{"compound": "AcLuO3", "space_group": "Cm", "method": "DD-PBE0", "remark": "doubtful: the cell's symmetry or starting geometry may have kept it from a lower structure", "theoretical band gap [eV]": 5.91}
{"compound": "LiYS2", "space_group": "R3m", "method": "PET-OMat-S (machine-learned potential)", "volume [Å³/atom]": 21.4}